r2SCAN meta-GGA gives NaTa3N4 in #194 (remark: the magnetic order is undecided) a largest site-resolved magnetic moment of 0.15 μB, an abs((N_↑ − N_↓)/(N_↑ + N_↓)) at EF of 0.00 % and an energy gain of the FM state over the most stable alternative spin configuration of -2 meV per magnetic atom.

r2SCAN meta-GGA gives MnCo5Pt4 in #5 a largest site-resolved magnetic moment of 3.80 μB, a μ_0M_s of 1.34 T, an abs((N_↑ − N_↓)/(N_↑ + N_↓)) at EF of 41 % and an energy gain of the FM state over the most stable alternative spin configuration of 20 meV per magnetic atom.

r2SCAN+U gives LiMn2FeO6 in #12 (remark: the magnetic order is undecided) a largest site-resolved magnetic moment of 3.94 μB, a μ_0M_s of 0.11 T and an energy gain of the FM state over the most stable alternative spin configuration of -41.8 meV per magnetic atom.

HSE06 hybrid DFT gives almandine (Fe3Al2Si3O12) (remark: the magnetic order is undecided) a largest site-resolved magnetic moment of 3.58 μB, a μ_0M_s of 0.24 T and an energy gain of the FM state over the most stable alternative spin configuration of -2 meV per magnetic atom.

r2SCAN meta-GGA predicts that La2Si3 in #63 (remark: the magnetic order is undecided) has a largest site-resolved magnetic moment of 0.07 μB, a μ_0M_s of 0.02 T, an abs((N_↑ − N_↓)/(N_↑ + N_↓)) at EF of 25 % and an energy gain of the FM state over the most stable alternative spin configuration of 3 meV per magnetic atom.

r2SCAN meta-GGA predicts that K2InCr2HfSe8 in C2/m has a largest site-resolved magnetic moment of 2.91 μB, a μ_0M_s of 0.00 T, an abs((N_↑ − N_↓)/(N_↑ + N_↓)) at EF of 0.00 % and an energy gain of the FM state over the most stable alternative spin configuration of -8 meV per magnetic atom.

r2SCAN meta-GGA predicts that KCu3Cr6O12 in #189 (remark: the magnetic order is undecided) has a largest site-resolved magnetic moment of 2.23 μB, a μ_0M_s of 0.69 T, an abs((N_↑ − N_↓)/(N_↑ + N_↓)) at EF of 100 % and an energy gain of the FM state over the most stable alternative spin configuration of 0.0 meV per magnetic atom.

r2SCAN+rVV10 predicts that LiGdZn2N16H32Cl8 in P2/m (remark: the magnetic order is undecided) has a largest site-resolved magnetic moment of 6.90 μB, a μ_0M_s of 0.14 T and an energy gain of the FM state over the most stable alternative spin configuration of 0.0 meV per magnetic atom.

r2SCAN+rVV10 predicts that Nb3SeS3 in Cm has a largest site-resolved magnetic moment of 0.93 μB, a μ_0M_s of 0.00 T, an abs((N_↑ − N_↓)/(N_↑ + N_↓)) at EF of 0.00 % and an energy gain of the FM state over the most stable alternative spin configuration of -96 meV per magnetic atom.

r2SCAN meta-GGA predicts that ScNbMnAl3 in #186 has a largest site-resolved magnetic moment of 3.39 μB, a μ_0M_s of 0.00 T, an abs((N_↑ − N_↓)/(N_↑ + N_↓)) at EF of 0.00 % and an energy gain of the FM state over the most stable alternative spin configuration of -111 meV per magnetic atom.

r2SCAN meta-GGA gives Na9Ir8O24 in #2 (remark: the magnetic order is undecided) a largest site-resolved magnetic moment of 0.53 μB, a μ_0M_s of 0.12 T and an abs((N_↑ − N_↓)/(N_↑ + N_↓)) at EF of 57 %.

r2SCANh gives Y16AgGa15O48 in P-1 (remark: the magnetic order is undecided) a largest site-resolved magnetic moment of 0.80 μB and a μ_0M_s of 0.03 T.

r2SCAN+U gives K2NaMoO5 in Pbcm a largest site-resolved magnetic moment of 0.87 μB, a μ_0M_s of 0.00 T and an energy gain of the FM state over the most stable alternative spin configuration of -1 meV per magnetic atom.

r2SCAN+rVV10 gives EuBi10HfGe12Te36 in #5 (remark: the magnetic order is undecided) a largest site-resolved magnetic moment of 6.83 μB, a μ_0M_s of 0.04 T and an energy gain of the FM state over the most stable alternative spin configuration of 0.0 meV per magnetic atom.

r2SCAN meta-GGA predicts that Ta4Mo3S14 in #146 has a largest site-resolved magnetic moment of 0.37 μB, a μ_0M_s of 0.00 T, an abs((N_↑ − N_↓)/(N_↑ + N_↓)) at EF of 0.00 % and an energy gain of the FM state over the most stable alternative spin configuration of -7 meV per magnetic atom.

r2SCAN+rVV10 predicts that CsSr5N10 in #123 has a largest site-resolved magnetic moment of 0.26 μB, a μ_0M_s of 0.05 T and an abs((N_↑ − N_↓)/(N_↑ + N_↓)) at EF of 50 %.

r2SCAN+U predicts that Li2FeO3 in #12 has a largest site-resolved magnetic moment of 3.28 μB, a μ_0M_s of 0.00 T and an energy gain of the FM state over the most stable alternative spin configuration of -57 meV per magnetic atom.

r2SCAN meta-GGA gives Sc3CoPt2 in #65 a largest site-resolved magnetic moment of 1.57 μB, a μ_0M_s of 0.12 T, an abs((N_↑ − N_↓)/(N_↑ + N_↓)) at EF of 34 % and an energy gain of the FM state over the most stable alternative spin configuration of 22 meV per magnetic atom.

r2SCAN meta-GGA gives Co3NiGe4 in #6 a largest site-resolved magnetic moment of 1.02 μB, a μ_0M_s of 0.11 T and an abs((N_↑ − N_↓)/(N_↑ + N_↓)) at EF of 65 %.

r2SCAN meta-GGA gives CuV3N2 in #187 (remark: the magnetic order is undecided) a largest site-resolved magnetic moment of 0.40 μB, a μ_0M_s of 0.00 T, an abs((N_↑ − N_↓)/(N_↑ + N_↓)) at EF of 0.00 % and an energy gain of the FM state over the most stable alternative spin configuration of -2.7 meV per magnetic atom.

r2SCAN meta-GGA predicts that Ba4Nb3O12 in P63mc (remark: the magnetic order is undecided) has a largest site-resolved magnetic moment of 0.11 μB, a μ_0M_s of 0.04 T and an abs((N_↑ − N_↓)/(N_↑ + N_↓)) at EF of 96 %.

r2SCAN meta-GGA predicts that CsLaCo2Ni2Ge4 in #115 has a largest site-resolved magnetic moment of 1.50 μB, a μ_0M_s of 0.00 T, an abs((N_↑ − N_↓)/(N_↑ + N_↓)) at EF of 0.00 % and an energy gain of the FM state over the most stable alternative spin configuration of -29 meV per magnetic atom.

DFT (PBEsol) gives La2CoCuGe2N2 in #115 (remark: the magnetic order is undecided) a largest site-resolved magnetic moment of 0.57 μB, a μ_0M_s of 0.00 T, an abs((N_↑ − N_↓)/(N_↑ + N_↓)) at EF of 0.00 % and an energy gain of the FM state over the most stable alternative spin configuration of -2 meV per magnetic atom.

r2SCAN meta-GGA predicts that Sc4Hf8Ta4C15 in #13 (remark: the magnetic order is undecided) has a largest site-resolved magnetic moment of 0.05 μB, a μ_0M_s of 0.02 T and an abs((N_↑ − N_↓)/(N_↑ + N_↓)) at EF of 10 %.

DFT (PBEsol) predicts that Ni12In2AlTe2 in #107 (remark: the magnetic order is undecided) has a largest site-resolved magnetic moment of 0.34 μB, a μ_0M_s of 0.06 T, an abs((N_↑ − N_↓)/(N_↑ + N_↓)) at EF of 28 % and an energy gain of the FM state over the most stable alternative spin configuration of 0.0 meV per magnetic atom.

BEEF-vdW gives Y7NiPd2 in #36 (remark: the magnetic order is undecided) a largest site-resolved magnetic moment of 0.12 μB, a μ_0M_s of 0.07 T and an abs((N_↑ − N_↓)/(N_↑ + N_↓)) at EF of 15 %.

HSEsol gives NaGdCd10O8S4 in #1 (remark: the magnetic order is undecided) a largest site-resolved magnetic moment of 6.83 μB, a μ_0M_s of 0.18 T and an energy gain of the FM state over the most stable alternative spin configuration of 0.0 meV per magnetic atom.

HSE06 hybrid DFT gives FeTaO4 in #13 a largest site-resolved magnetic moment of 4.03 μB, a μ_0M_s of 0.00 T and an energy gain of the FM state over the most stable alternative spin configuration of -18 meV per magnetic atom. When FeTaO4 (P42/mnm) is measured, the ordered moment is 2.96 μB (for Fe, 77 K).

r2SCAN meta-GGA predicts that SrCr3O4 in #223 has a largest site-resolved magnetic moment of 2.82 μB, a μ_0M_s of 0.00 T and an energy gain of the FM state over the most stable alternative spin configuration of -316 meV per magnetic atom.

r2SCAN+U predicts that Ag3NiF6 in P21/c has a largest site-resolved magnetic moment of 1.68 μB, a μ_0M_s of 0.09 T and an energy gain of the FM state over the most stable alternative spin configuration of 2 meV per magnetic atom.

HSE06 hybrid DFT predicts that AlCrV2O6 in #146 has a largest site-resolved magnetic moment of 2.38 μB, a μ_0M_s of 0.12 T and an energy gain of the FM state over the most stable alternative spin configuration of -32 meV per magnetic atom.

r2SCAN meta-GGA predicts that Ni6O5 in #123 has a largest site-resolved magnetic moment of 1.57 μB, a μ_0M_s of 0.00 T, an abs((N_↑ − N_↓)/(N_↑ + N_↓)) at EF of 0.00 % and an energy gain of the FM state over the most stable alternative spin configuration of -129 meV per magnetic atom.